Simulation summary

Crystal; Space group; Functional; Remark; Enthalpy of formation [eV per atom]
Mg₂PtSi₂; P4/mbm; GGA-PBEsol; -; -0.52
TiAgAl₂; P4/mmm; RPA@r²SCAN; -; -0.24
W₂CrSi₂C₅; P3m1; DFT-LDA; doubtful: it includes the strain energy of another functional's geometry; 0.35
ordered Ga₀.₆Al₀.₄Bi; I-4m2; HSE06 hybrid DFT; -; -0.03
VZr₂CN₂; Imm2; HSE06 hybrid DFT; -; -1.27
In3GaAsPSb2; Cm; GGA-PBEsol; -; -0.13
HfZrVN₃; P3m1; GGA-PBEsol; "not the ground state; doubtful"; -1.61
YInSe₂; Amm2; SevenNet-0 (machine-learned potential); -; -1.12
Lu₃InO₄F₄; P1; GGA-PBEsol; -; -3.39
LuBiO₄; C2/c; r2SCAN meta-GGA; -; -2.18
ScZrAuZn; P4mm; MACE-MPA-0 (machine-learned potential); -; -0.49
BaFeZnF6; P312; GGA-PBEsol; -; -2.66
ordered In₀.₂₅Ga₀.₇₅Sb; Pm; r2SCAN meta-GGA; -; -0.21
CaRhN; P42/mmc; DFT-LDA; -; -0.84
Ba2MgSbO6; Fm-3m; vdW-DF2; -; -2.56
PtAu₂Cu₉; P-3m1; r²SCAN+SOC; -; -0.10
HfWSn; I4/mmm; PET-MAD-S 1.6 (machine-learned potential); -; -0.01
HgMg3O4; P-4m2; MACE-MPA-0 (machine-learned potential); -; -2.13
ScZn₃; P6₃/mmc; MS2; doubtful: it includes the strain energy of another functional's geometry; -0.31
Sr4MgS5; I4/mmm; r2SCAN meta-GGA; -; -2.25
ordered Ta₂Si₀.₂₅Ge₀.₇₅; P422; r2SCAN meta-GGA; -; -0.40
TaMo4CN4; P3m1; rSCAN; doubtful: it includes the strain energy of another functional's geometry; -0.62
Sr₃Bi₂O₄Te₂; R-3m; DFT-LDA; doubtful: it includes the strain energy of another functional's geometry; -1.86
Ge2Sb2Se5; R3m; rVV10; -; -0.24
PbHg₂ZnS₄; Pmm2; PET-MAD-S 1.6+D3(BJ) (machine-learned potential); doubtful: it relaxed to a cell whose proportions differ from the given one's by over 8%; -0.51
SrIn₂; I4₁/amd; HSE06 hybrid DFT; -; -0.44
ZnAgCl₃; P-31m; r2SCAN meta-GGA; -; -1.03
SrRuGa₃; I4mm; HSE06 hybrid DFT; doubtful: it includes the strain energy of another functional's geometry; -0.33
La₃Al; Pm-3m; r2SCAN meta-GGA; -; -0.23
Gd₃RbTl₂S₆; C2/m; r2SCAN meta-GGA; -; -1.86
ordered CGe₀.₅Si₃.₅; R3m; PET-OMAD-S (machine-learned potential); -; 0.27
Ba3Hf2SnO9; P-3m1; GGA-PBEsol; -; -3.07